First-principles data

trigonal C1 Hf3 N2 (space group P3̄m1), point defect O_C, sublattice concentration 1/4 by vdW-DF-C09 -> density of states within about 0.4 eV of the Fermi level 0.274 states/eV per atom
monoclinic Hf4 Ir1 Si8 Zr3 (space group Pm) by r²SCAN -> density of states within about 0.4 eV of the Fermi level 0.376 states/eV per atom
trigonal Mo1 S2 Se2 Ti1 (space group P3m1), neutral point defect V_S (next to 3 Ti), simulation box of 24 atoms by rev-vdW-DF2 -> density of states within about 0.4 eV of the Fermi level 0.278 states/eV per atom
TaSiC2 (space group P3m1), As substituting for C (next to 4 Ta), 1 in 16 by GGA-PBEsol -> density of states within about 0.4 eV of the Fermi level 0.277 states/eV per atom
damiaoite (PtIn₂), point defect Ir_Pt, sublattice concentration 1/8 by GGA-PBE -> density of states within about 0.4 eV of the Fermi level 0.430 states/eV per atom
orthorhombic Si8 Ti1 V2 Zr1 (space group C222) by GGA-PBE -> density of states within about 0.4 eV of the Fermi level 0.353 states/eV per atom, energy of mixing from TiVSi4 and ZrVSi4 in the F222 structure 3.723 meV/atom
orthorhombic Al8 Cu4 Y1 (space group Immm), neutral point defect V_Al (10-fold site), simulation box of 26 atoms by SCAN -> density of states within about 0.4 eV of the Fermi level 0.255 states/eV per atom
NbWTe4 (space group P-6m2), neutral W-on-Nb antisite, 24-atom cell by LDA (remark: doubtful) -> density of states within about 0.4 eV of the Fermi level 0.357 states/eV per atom
hexagonal Li1 Mg7 (space group P6̄m2), point defect Ag_Mg (site 1 of 4), sublattice concentration 1/28 by LAK -> density of states within about 0.4 eV of the Fermi level 0.331 states/eV per atom
trigonal C3 Nb1 Ta1 Ti1 (space group P3m1), neutral point defect Nb_Ti, simulation box of 24 atoms by GGA-PBE -> density of states within about 0.4 eV of the Fermi level 0.343 states/eV per atom
orthorhombic Ge1 Ni1 Pd1 (space group Pmn2₁) by GGA-PBE -> density of states within about 0.4 eV of the Fermi level 0.389 states/eV per atom
orthorhombic Au1 In1 Sn1 (space group Amm2) by r²SCAN -> density of states within about 0.4 eV of the Fermi level 0.354 states/eV per atom